Formula & Symmetry & Case & Theory & Remark & Result & experiment \\
\hline
RbSc5Te8 & C2/m & - & r2SCAN meta-GGA & - & formation enthalpy -1.48 eV/atom & - \\
cubic Ag$_{4}$TaNb$_{3}$O$_{12}$ & Im-3m, No. 229 & - & r2SCAN meta-GGA & - & mean atomic volume 12.4 A^3/atom & - \\
tetragonal Cu$_{2}$CoBr$_{4}$(101) surface & I-42m, No. 121 & 14.8 Å slab & HSE06 hybrid DFT & - & highest spin moment of any atom 2.651 Bohr magnetons & - \\
Y2NiPdAs2 & Pmc21 & - & DFT (PBEsol) & - & formation enthalpy -1.15 eV/atom & - \\
hexagonal Au$_{2}$In$_{3}$ & P6$_{3}$/mmc, No. 194 & - & WC & - & calculated E$_{gap}$ 0.00 eV & - \\
trigonal HfW$_{11}$Mo$_{9}$C$_{21}$ & P31m, No. 157 & - & HSE06 hybrid DFT & - & N(E) within ~0.4 eV of E$_{F}$ 0.176 states/eV per atom & - \\
tetragonal Ti$_{6}$Ga$_{2}$C & P4/mmm, No. 123 & Ta incorporated on the Ti sublattice (Ta$_\text{Ti}$) (12-fold site), 1/24 substitution & r2SCAN meta-GGA & - & energy of substitution 0.26 eV & - \\
monoclinic Hf$_{2}$Se$_{3}$ & P2$_{1}$/m, No. 11 & - & OFR2 & doubtful: it includes the strain energy of another functional's geometry & formation enthalpy -1.35 eV/atom & - \\
MgCdHgS3 & - & (010) film, about 8 Å thick ({100} on the underlying tetragonal axes) & WC & - & calculated smallest direct gap 1.777 eV & - \\
trigonal Hf$_{3}$ZrS$_{5}$Se$_{3}$ & P3m1, No. 156 & neutral S-on-Se antisite defect (S$_\text{Se}$) (site 3 of 3), 36-atom host supercell & B3LYP & - & calculated largest gap near E$_{F}$ 1.429 eV; calculated electronic gap between occupied and empty levels 1.429 eV & - \\
AsOF & P21/c & Ge substituting for As, 1 in 8 & GW (G0W0@r2SCAN) & doubtful & calculated largest gap near E$_{F}$ 3.542 eV & - \\
CaPd$_{4}$In$_{2}$ & - & film, in (100) orientation,, ~8 Å thick, indexed on the ordered crystal's axes, outermost In replaced by Ga & r2SCAN meta-GGA & - & electron work function 4.34 eV & - \\
tetragonal ScZr$_{4}$Ru$_{5}$(110) surface & P4/mmm, No. 123 & 4.6 Å slab & vdW-DF-cx & - & calculated E$_{gap}$ 0.00 eV & - \\
triclinic In$_{2}$Ga$_{3}$Al$_{3}$Sb$_{8}$ & P1, No. 1 & Sn incorporated on the Sb sublattice (Sn$_\text{Sb}$) (site 6 of 8), 1/16 substitution & HSE06 hybrid DFT & doubtful: the k-mesh, or the interpolation on it, may be too coarse & calculated largest gap near E$_{F}$ 0.411 eV & - \\
Rb3Li3ZnCd2S6 & F222 & - & PET-MAD-S 1.6 (machine-learned potential) & - & formation enthalpy -1.30 eV/atom & - \\
UBi2O6 & P-3m1 & (11-20) surface, 5.8 Å film & r2SCAN meta-GGA & - & calculated smallest direct gap 1.592 eV & - \\
orthorhombic LaPd$_{4}$Zn & Cmmm, No. 65 & neutral Zn vacancy (V$_\text{Zn}$), 36-atom host supercell & HSE06 hybrid DFT & - & N(E) within ~0.4 eV of E$_{F}$ 0.277 states/eV per atom & - \\
Cr2WMoC4 & Pmm2 & - & BEEF-vdW & - & N(E) within ~0.4 eV of E$_{F}$ 0.303 states/eV per atom & - \\
monoclinic Y$_{4}$PSe$_{2}$S & P2/m, No. 10 & Cl incorporated on the S sublattice (Cl$_\text{S}$), 1/4 substitution & HSE06 hybrid DFT & - & N(E) within ~0.4 eV of E$_{F}$ 0.326 states/eV per atom & - \\
trigonal zinc monosulfide & P3m1, No. 156 & Sc incorporated on the Zn sublattice (Sc$_\text{Zn}$) (site 1 of 8), 1/24 substitution & DFT (PBEsol) & doubtful: the moment doesn't fit the electron count, so bands are partly filled on this k-mesh & calculated largest gap near E$_{F}$ 2.105 eV; calculated electronic gap between occupied and empty levels 0.000 eV & undoped ZnS (sphalerite, F-43m): band gap = 3.6 eV (at Γ) \\
SrCaSe4 & P4/nbm & - & DFT (PBEsol) & - & Hill-averaged shear modulus G$_{H}$ 28.83 GPa; Hill-averaged Young's modulus 72.43 GPa; C$_{11}$ 80.79 GPa; C$_{12}$ 54.93 GPa; C$_{13}$ 24.31 GPa; C$_{33}$ 81.62 GPa & - \\
monoclinic ScInCrF$_{6}$ & C2, No. 5 & - & HSE06 hybrid DFT & - & net spin moment 0.44 Bohr magnetons per atom & - \\
InAlAsSb & P3m1 & (11-20) surface, 6.5 Å film & HSE06 hybrid DFT & - & calculated smallest direct gap 1.179 eV & - \\
rhombohedral La$_{2}$SbSe(11-20) surface & R-3m, No. 166 & 8.9 Å slab & r2SCAN+SOC & doubtful: it includes the strain energy of another functional's geometry & surface energy γ 0.97 J m⁻² & - \\
triclinic MnCr$_{2}$Se$_{4}$ & P-1, No. 2 & neutral Cr vacancy (V$_\text{Cr}$), 28-atom host supercell & DFT (PBEsol) & doubtful: the moment doesn't fit the electron count, so bands are partly filled on this k-mesh & cell spin magnetic moment 2.224 Bohr magnetons; highest spin moment of any atom 3.673 Bohr magnetons & - \\
MgRuO$_{4}$ & - & film, in (001) orientation,, ~10 Å thick, indexed on the ordered crystal's axes, outermost O replaced by Se & DFT (PBEsol) & - & average nearest-neighbor distance 1.970 Å; thickness between the outermost atoms 10.92 Å; d$_{NN}$ between a substituted site and the rest of the film 2.362 Å & - \\
tetragonal CoPd$_{6}$Zn & P4/mmm, No. 123 & neutral H at an interstitial site (H$_\text{i}$), 32-atom supercell, referenced to the pure elements & r2SCAN+rVV10 & doubtful: it includes the strain energy of another functional's geometry & E$_{form}$ -0.13 eV & - \\
Zr6Al2InN3 & Cmcm & - & vdW-DF-cx & doubtful: it includes the strain energy of another functional's geometry & formation enthalpy -1.33 eV/atom & - \\
orthorhombic VWMo$_{2}$Si$_{8}$(010) surface & Cmm2, No. 35 & 7.8 Å slab & MGGAC & - & electron work function 4.67 eV & - \\
rhombohedral Sc$_{4}$Pd$_{2}$NiZn(11-20) surface & R-3m, No. 166 & 11.5 Å slab & r2SCAN meta-GGA & - & electron work function 3.55 eV & - \\
monoclinic Sc$_{4}$SbTeS$_{2}$ & P2/m, No. 10 & - & r2SCAN-L & - & calculated E$_{gap}$ 0.00 eV & - \\
monoclinic ZrSn$_{2}$S$_{2}$Se$_{4}$ & Cm, No. 8 & - & PET-MAD-S 1.6+D3(BJ) (machine-learned potential) & - & mean atomic volume 25.1 A^3/atom & - \\